Crystal; Symmetry; Theory; Result; lab value
Y3Ni intermetallic; Pnma; r²SCAN; "density ρ 5.07 g/cm3; ΔE vs. competing phases -11 meV per atom; atomisation energy per atom 4.46 eV atom⁻¹; density of states at the Fermi level 0.94 per eV per atom"; -
Nd2Bi intermetallic; I4/mmm; r²SCAN+rVV10; "density ρ 8.66 g/cm3; ΔE vs. competing phases -4 meV per atom; density of states at the Fermi level 0.80 per eV per atom"; -
Ir8As23S; Pm; r²SCAN; "density ρ 8.87 g/cm3; ΔE vs. competing phases 29 meV per atom; atomisation energy per atom 4.41 eV atom⁻¹"; -
K2PtCl6-type Tl2ZrCl6; -; r²SCAN+rVV10; "density ρ 4.85 g/cm3; ΔE vs. competing phases -82 meV per atom; atomisation energy per atom 3.86 eV atom⁻¹"; density = 4.65 g/cm³
Ag3PS4; Pmn21; r²SCAN+rVV10; "density ρ 4.80 g/cm3; ΔE vs. competing phases -16 meV per atom; atomisation energy per atom 3.42 eV atom⁻¹"; -
Ne63Cu; Fm-3m; rev-vdW-DF2; "density ρ 1.54 g/cm3; ΔE vs. competing phases 55 meV per atom"; -
mercury zinc ruthenium telluride Hg8Zn3RuTe12; P1; r²SCAN+rVV10; "density ρ 7.38 g/cm3; ΔE vs. competing phases 104 meV per atom; atomisation energy per atom 2.16 eV atom⁻¹; density of states at the Fermi level 0.12 per eV per atom"; -
Y15MnGe16O56; Cm; r²SCAN; "density ρ 5.92 g/cm3; ΔE vs. competing phases 6 meV per atom; atomisation energy per atom 6.04 eV atom⁻¹"; -
RuPdAl2 intermetallic; P4/mmm; r²SCAN; "density ρ 7.95 g/cm3; ΔE vs. competing phases -11 meV per atom; atomisation energy per atom 5.30 eV atom⁻¹; density of states at the Fermi level 0.19 per eV per atom"; -
TlSr12Cu11Sc12Se36; Imm2; r²SCAN; "density ρ 5.33 g/cm3; ΔE vs. competing phases 45 meV per atom; atomisation energy per atom 4.51 eV atom⁻¹"; -
ordered Hf0.5Zr4.5In; P4/mmm; r²SCAN; "density ρ 7.50 g/cm3; ΔE vs. competing phases 30 meV per atom; atomisation energy per atom 5.37 eV atom⁻¹; density of states at the Fermi level 0.86 per eV per atom"; -
Co4ZnGa11; P2/m; r²SCAN+rVV10; "density ρ 7.36 g/cm3; ΔE vs. competing phases 1 meV per atom; atomisation energy per atom 3.63 eV atom⁻¹; density of states at the Fermi level 0.35 per eV per atom"; -